Calculated properties

compound	space group	system	method	volume [Å³ per atom]
LaGa	No. 221	-	AM05	25.6
In₄AlP₄As	No. 160	-2% equibiaxial strain in (11-20)	GFN1-xTB (tight binding)	25.1
KCeRu₂O₆	No. 123	-	SevenNet-l3i5 (machine-learned potential)	12.4
Ga₂Al₈P₄Sb₅As	No. 5	+1% equibiaxial strain in (001)	HSE06	25.1